Calculated properties

Calculations on an O vacancy near the interface of amorphous SiO2 on amorphous InGaZnO4 (model 2) (6.4 Å into the amorphous InGaZnO4 from interface 2) with hybrid DFT (HSE06) (remark: one site in one model; one charge is only metastable; the glass itself may hold the carrier; includes a wider rearrangement of the stack; a lower structure may be missing; this method missed its lab check) yield a defect level (+2/0) above E_V of a-InGaZnO₄ of 3.30 eV.